formula, symmetry, case, functional, remark, result
cadmium telluride, "F-43m, cubic", "extrinsic stacking fault (ESF) on (111), image separation of 49 Å", TASK on r2SCAN geometries, not checked against measurements; a shift away from the gap comes only from the repetition, calculated band gap narrowing -0.006 eV; valence band edge relative to the perfect crystal's 0.003 eV; conduction band edge relative to the perfect crystal's 0.009 eV
low-density a-InGaZnO4 (ρ = 5.24 g/cm³), -, "O atom (bonded to 2 Ga and 1 Zn at 1.82 to 2.07 Å), quenched sample no. 2, free of defects", r2SCAN, "such values missed their lab check; a learned potential made the glass; the sign means little, as η is near 1", quadrupole coupling C_Q of ¹⁷O -4.69 MHz; field-gradient asymmetry η 0.93
gas-phase electron-impact dissociative ionization e + BrF5 → BrF4⁺ + F + 2e, -, -, B2GP-PLYP-D3(BJ)//ωB97X-D3(BJ), not checked against measurements, thermochemical threshold energy at 0 K 13.19 eV
gaseous Mo(MeCp)(CO)⁺, -, "triplet, cation of: carbonyl(methylcyclopentadienyl)molybdenum", ωB97X-D3(BJ), -, zero-point energy 3.292 eV
amorphous SiO2 with 4.1 OH per nm², -, "reaction O-H* + Si2H6 → O-SiH3* + SiH4, 1.45 nm² cell, gas at 10 Pa", transition-state theory on HSE06-D3(BJ)//r2SCAN+rVV10, r2SCAN+rVV10 missed its lab check on sticking probabilities; a higher saddle may lie on the way; an unconfirmed saddle; one patch of a glass that a learned potential made; the slab has a lower form; with estimated vibrations, log10 of the rate constant of the reaction from the adsorbed state in s⁻¹ (250 °C) -6.2
removal of one chlorine atom from an isolated NiCl2(NH3) molecule to leave NiCl(NH3), -, -, PBE0-D3(BJ)//ωB97X-D3(BJ), not checked against measurements, bond dissociation energy at 0 K 3.35 eV
gas-phase reaction ZrCp(NMe2)3 + H2O → Zr(NMe2)3(OH) + CpH, -, -, transition-state theory on r2SCAN-D4//PBE0-D3(BJ), not checked against measurements; the barrier from the reactants' complex may be much higher, log10 of the rate per molecule in s⁻¹ under 100 Pa of the co-reactant (200 °C) -4.0; log10 of the rate per molecule in s⁻¹ under 100 Pa of the co-reactant (300 °C) -2.9; log10 of the rate per molecule in s⁻¹ under 100 Pa of the co-reactant (400 °C) -2.1
antipolar Pbca-Hf0.5Zr0.5O2 with 12.5% of the host cations replaced by tellurium, -, "σ = 0, single SQS configuration, Hf14Zr14Te4O64", r2SCAN+rVV10, -, effective coordination number of Te 4.7; mean bond length of Te 2.086 Å; effective coordination number of Hf 6.9; mean bond length of Hf 2.140 Å; effective coordination number of Zr 6.8; mean bond length of Zr 2.153 Å
gaseous [In(OH)]2, -, -, PBE0-D3(BJ), -, dipole moment 0.00 D; HOMO energy -5.72 eV; calculated HOMO-LUMO gap 4.81 eV; zero-point energy 68.4 kJ/mol; standard entropy at 298 K 348 J/(mol K); harmonic wavenumber of the strongest infrared band 376 cm-1
non-crystalline In–Ga–Zn oxide with [In]:[Ga]:[Zn] = 2:1:3, -, "O atom (bonded to 2 In and 2 Zn at 1.97 to 2.22 Å), quenched sample no. 1, free of defects", r2SCAN with semicore states, such values missed their lab check; a learned potential made the glass, quadrupole coupling C_Q of ¹⁷O -2.45 MHz
Te + Hg system (two neutral atoms in free space), -, for the lowest-energy unrestricted determinant found, scalar-relativistic ωB97M-V, unlike r2SCAN's, net number of unpaired spins (0.7 Å apart) 2; net number of unpaired spins (2.6 Å apart) 0.00
La vacancy on the La termination of C15-phase Al2La(100), -, "non-reconstructed surface, lowest-γ termination", PBEsol, the same calculation in r2SCAN missed its lab check on pure metals' adatoms; this ideal face wouldn't be stable in equilibrium, migration barrier (along the faster of two perpendicular surface axes) 1.91 eV; migration barrier (along the slower of two perpendicular surface axes) 2.28 eV
amorphous InZnO_x (In/Zn = 1/3), -, "O atom (bonded to 1 In and 4 Zn; 2.95 Å from the defect) at an O vacancy holding one H (charge +1; as H on metal; the missing O was bonded to 1 In and 3 Zn; nearest metals Zn at 2.0 Å, Zn at 2.0 Å, In at 2.4 Å, Zn at 2.4 Å and Zn at 3.2 Å)", HSE06 on r2SCAN geometries, such values missed their lab check; a learned potential made the glass, quadrupole coupling C_Q of ¹⁷O 1.64 MHz
substitutional rhenium on the tungsten sublattice of a suspended 2H-WSe2 monolayer at 2% compressive biaxial strain, -, -, HSE06, such values missed their lab check, transition level above valence band (+1/0) 1.29 eV; transition level below conduction band (+1/0) 0.86 eV; transition level relative to the vacuum level (+1/0) -4.11 eV; transition level above valence band (0/-1) 2.00 eV; transition level below conduction band (0/-1) 0.15 eV; transition level relative to the vacuum level (0/-1) -3.40 eV
a parallel bilayer of SnSe2 on HfSe2 in AbC BcA stacking, -, "sites lettered from the bottom, anions in capitals, strained to a common lattice", r2SCAN+rVV10, not checked against measurements, energy relative to AbC AbC stacking 13.97 meV per unit cell; interlayer spacing between the facing atomic planes 3.221 Å; electrostatic potential step (vacuum above minus below) -73.4 mV; interlayer shear mode of rigid layers 11.3 cm-1; interlayer breathing mode of rigid layers 26.2 cm-1; electron transfer from the lower layer to the upper 2.19 ×10¹² cm⁻²
gas-phase ion-pair formation e⁻ + ZnMeEt → ZnEt⁺ + CH3⁻ + e⁻, -, -, r2SCAN-D4//ωB97X-D3(BJ), not checked against measurements, thermochemical threshold energy at 0 K 10.08 eV
second transition state in the aqueous cleavage of the Si-Si bond of Si(GeH3)(SiH3)(OH)-SiH3 (a cluster model of SiGe) by water, -, "3 further explicit waters, in pure water, direct path with no adduct; at this point: H transfer", B3LYP-D4/C-PCM, -, Si-Si distance (bond to the leaving group) 4.022 Å; magnitude of the imaginary frequency 847 cm-1
polar o-phase (Pca21) ZrO2 (111) film with 5 layers of metal ions and vacuum on both sides, -, "polar c axis, coverage of 4 HF per 46 Å² on each face", one-shot HSE06 on r2SCAN+rVV10 orbitals and geometries, not checked against measurements; includes the effect of the field from its faces' net charge, "excess energy per surface area (mean of both faces, relative to the crystal and free HF at 0 K) -0.781 J/m²; energy relative to the bulk monoclinic (P21/c) phase and free HF at 0 K -160.8 meV per cation; energy change from the bare film (per HF taken up, negative if favorable) -1.447 eV"
Al(iPr-amd)(C2H5)2 adsorbed on Al-terminated θ-CuAl2(001), -, "iPr-amd: N,N'-diisopropylacetamidinate", rev-vdW-DF2, this method missed its lab check, "adsorption energy (negative if bound) -1.01 eV; formation energy (against Al(s), CH4(g), NH3(g) and H2(g)) 7.21 eV"
"Ti on the Hf sublattice at the 180° domain boundary on (100) in polar orthorhombic HfO2 (Pca2_1, No. 29)", -, "with the tetragonal pattern reversed and the polar layers in register, charge 0, defect at (0, 0, 0) of the non-polar parent's cell, one defect per 51 Å² of wall, wall moving with oxygen crossing the cation plane", r2SCAN+rVV10, not checked against measurements, barrier for the wall to step through the defect (easier direction) 0.031 eV; barrier for the wall to step through the defect (harder direction) 0.136 eV; highest overall climb for the wall to pass the defect (easier direction) 0.224 eV; highest overall climb for the wall to pass the defect (harder direction) 0.251 eV; barrier for the same area of wall without the defect 0.097 eV
gaseous FeO⁻, -, "quartet, anion of: iron monoxide", B2GP-PLYP-D3(BJ)//ωB97X-D3(BJ), -, electronic energy of the sextet relative to the quartet 0.00 eV
beryllium-doped wurtzite ZnO (25% of cation sites), -, "(0001) film, +2% biaxial strain, one Zn36Be12O48 SQS, single-domain", PBEsol, not checked against measurements, "piezoelectric constant e33 1.44 C/m²; piezoelectric constant e31 -0.39 C/m²; piezoelectric constant e15 -0.31 C/m²; piezoelectric constant e31,f of a clamped film -1.09 C/m²"
amorphous InZnO_x (In/Zn = 1/1), -, "O atom (neighbours Zn at 1.92 Å (which has 4 O), Zn at 2.02 Å (4 O), In at 2.13 Å (6 O), Zn at 2.45 Å (5 O); 2.28 Å from the defect) at an O vacancy (charge 0; the missing O was bonded to 1 In and 3 Zn; nearest metals In at 1.5 Å, Zn at 1.7 Å, Zn at 2.4 Å, Zn at 2.4 Å and In at 3.4 Å)", r2SCAN, "such values missed their lab check; a learned potential made the glass; the sign means little, as η is near 1", quadrupole coupling C_Q of ¹⁷O 2.69 MHz; field-gradient asymmetry η 0.99
clean Mo(110) surface, -, "surface Mo atom (bonded to 10 Mo, and to N and Sn of the adsorbate; 0.2 Å above the adsorbate-free surface's top heavy atom; one of 2 alike) beside intact adsorbed Sn(NMe2)4, at a coverage of 0.89/nm²", r2SCAN on r2SCAN+rVV10 geometries, "at best metastable, as a reacted form is lower", "Bader charge of Mo (ground state) 0.25 e; Bader charge of Mo (with the core hole, counting its charge) -0.20 e"